First-principles data

Nb4In2CN [P-3m1, trigonal] / r2SCAN / interband ε2 (3 eV): 18 / interband ε2 (5 eV): 12
NbVMo [Imma, orthorhombic] / r2SCAN / interband ε2 (0.5 eV): 32 / interband ε2 (0.75 eV): 33 / interband ε2 (1 eV): 44 / interband ε2 (1.25 eV): 45 / interband ε2 (1.5 eV): 44 / interband ε2 (2 eV): 40
Ta2MoB2 [P4/mbm, tetragonal] / r2SCAN / interband ε2 (3 eV): 21 / interband ε2 (5 eV): 14
Li4RhH6 [R-3c, rhombohedral] / r2SCAN / interband ε2 (3 eV): 0.89 / interband ε2 (5 eV): 4.3